Calculated properties

Compound & Symmetry & Theory & Remark & E_form [eV per atom] \\
\hline
AsCHfTi & P6_3mc, no. 186 & PBEsol & - & -1.0 \\
CaYSn2 & P4/mmm & PBEsol & - & -0.7 \\
IrPt3Si2 & P-4m2, no. 115 & HSE06 & - & -0.9 \\
GaHfIn2 & I-4m2, no. 119 & r2SCAN & - & -0.2 \\
CdCsNaS2 & P3m1, no. 156 & WC & - & -0.9 \\
cuprous aluminum chloride (CuAlCl4) & I-4, no. 82 & HSE06 & - & -1.3 \\
O3Ti & R-3m, no. 166 & r2SCAN & - & -1.8 \\
ordered GaP0.8As0.2 & I-4m2, no. 119 & r2SCAN & - & -0.5 \\
PtRh2 & I4/mmm & HSE06 & doubtful: it includes the strain energy of another functional's geometry & 0.0 \\
Ir3V & Pmmn, no. 59 & BLYP & doubtful: it includes the strain energy of another functional's geometry & -0.4 \\
ordered ZnS0.2Se0.6Te0.2 & R3m, no. 160 & r2SCAN+rVV10 & doubtful: it includes the strain energy of another functional's geometry & -0.8 \\
VMoO5 & P4/n & r2SCAN+D3(BJ) & - & -2.3 \\